monoclinic Y6PtAs2Te3 (C2/m, #12) | r²SCAN+rVV10 | mean Bader charge on yttrium atoms 1.75 e | mean Bader charge on platinum atoms -2.38 e | mean Bader charge on arsenic atoms -1.94 e | mean Bader charge on tellurium atoms -1.42 e
tetragonal Sr2Ir3PdGa4 (P-4m2, #115) | r2SCAN meta-GGA | mean Bader charge on strontium atoms 1.42 e | mean Bader charge on iridium atoms -1.32 e | mean Bader charge on palladium atoms -0.59 e | mean Bader charge on gallium atoms 0.43 e
monoclinic Sr4GaNbO8 (P2_1/c, #14) | r2SCAN meta-GGA | mean Bader charge on strontium atoms 1.61 e | mean Bader charge on gallium atoms 1.83 e | mean Bader charge on niobium atoms 2.81 e | mean Bader charge on oxygen atoms -1.39 e
monoclinic BiCoO(PO4) (P2_1/c, #14) | r²SCAN+U | mean Bader charge on bismuth atoms 2.01 e | mean Bader charge on cobalt atoms 1.48 e | mean Bader charge on phosphorus atoms 3.86 e | mean Bader charge on oxygen atoms -1.47 e
tetragonal Sr2Pd4Ge3Si (P-4m2, #115) | r2SCAN meta-GGA | mean Bader charge on strontium atoms 1.41 e | mean Bader charge on palladium atoms -0.74 e | mean Bader charge on germanium atoms -0.02 e | mean Bader charge on silicon atoms 0.20 e
tetragonal MgZr3N4 (I4/mmm, #139) | r2SCAN meta-GGA | mean Bader charge on magnesium atoms 1.72 e | mean Bader charge on zirconium atoms 2.10 e | mean Bader charge on nitrogen atoms -2.00 e
CuFe2I6Br2 (P-1) | r²SCAN+U+rVV10 | mean Bader charge on copper atoms 0.54 e | mean Bader charge on iron atoms 1.20 e | mean Bader charge on iodine atoms -0.33 e | mean Bader charge on bromine atoms -0.47 e
Ta2Nb4Si3C3 (C2/c) | r2SCAN meta-GGA | mean Bader charge on tantalum atoms 1.47 e | mean Bader charge on niobium atoms 1.35 e | mean Bader charge on silicon atoms -0.91 e | mean Bader charge on carbon atoms -1.87 e
monoclinic RbNa7Co2O6 (C2/m, #12) | r²SCAN+U | mean Bader charge on rubidium atoms 0.78 e | mean Bader charge on sodium atoms 0.84 e | mean Bader charge on cobalt atoms 1.00 e | mean Bader charge on oxygen atoms -1.45 e
orthorhombic Ba3Pt2Bi3 (Cmcm, #63) | r²SCAN+rVV10 | mean Bader charge on barium atoms 1.22 e | mean Bader charge on platinum atoms -1.16 e | mean Bader charge on bismuth atoms -0.45 e
FeGe (Pnma) | r2SCAN meta-GGA | mean Bader charge on iron atoms 0.21 e | mean Bader charge on germanium atoms -0.21 e
Y6PtTe2 (P-62m) | r²SCAN+rVV10 | mean Bader charge on yttrium atoms 1.13 e | mean Bader charge on platinum atoms -3.01 e | mean Bader charge on tellurium atoms -1.88 e